{"formula": "CoIr3", "sg": "Pm-3m", "case": "+1.2% biaxial strain in the (001) plane", "xc": "r²SCAN+rVV10", "average volume per atom [Å^3/atom]": 13}
{"formula": "V4Pd5Pt3", "sg": "C2", "xc": "PET-OMat-S (machine-learned potential)", "average volume per atom [Å^3/atom]": 15}